DFT results

Formula  Space group  System  Functional  Remark  Result
SrSnSiO5  C2/c  electrons  r2SCAN with spin–orbit coupling  -  S (300 K, doping 1e+18 cm⁻³) -387 uV/K; S (300 K, doping 1e+19 cm⁻³) -198 uV/K; S (300 K, doping 1e+20 cm⁻³) -61 uV/K
NaBeAs  P6_3/mmc, #194  CB electrons  r2SCAN with spin–orbit coupling  -  S (300 K, doping 1e+18 cm⁻³) -601 uV/K; S (300 K, doping 1e+19 cm⁻³) -404 uV/K; S (300 K, doping 1e+20 cm⁻³) -214 uV/K; S (300 K, doping 1e+21 cm⁻³) -78 uV/K
K2PtH4  P4_2/mnm, #136  CB electrons  r2SCAN with spin–orbit coupling  -  S (300 K, doping 1e+18 cm⁻³) -587 uV/K; S (300 K, doping 1e+19 cm⁻³) -390 uV/K; S (300 K, doping 1e+20 cm⁻³) -204 uV/K; S (300 K, doping 1e+21 cm⁻³) -69 uV/K
Hg4BeSe5  I-4, #82  CB electrons  r2SCAN with spin–orbit coupling  The undoped crystal's own electrons and holes change the coefficient by 10 μV/K or more up to 10¹⁸ per cm³ at 600 K and up to 10¹⁹ at 900 K, and the second set's often at heavier doping and lower temperature too. Those values hang on the gap, and on giving electrons and holes the same relaxation time. r2SCAN usually makes a gap too narrow. HSE06 gives these bands a gap of 0.50 eV  S (300 K, doping 1e+18 cm⁻³) -85 uV/K; S (300 K, doping 1e+19 cm⁻³) -42 uV/K